First-principles data

compound	space group	system	method	remark	work function [eV]
rhombohedral Ni3Cu	#166	(11-20) surface, 4.9 Å film	PBEsol	-	4.55
orthorhombic Cu7Zn2Ga2	#44	(010) surface, 16.2 Å film	LDA	-	4.55
orthorhombic ScNiGa2	#63	(010) surface, 14.2 Å film	r²SCAN	-	3.44
tetragonal CrP	#109	(100) surface, 7.5 Å film	r²SCAN	doubtful	4.67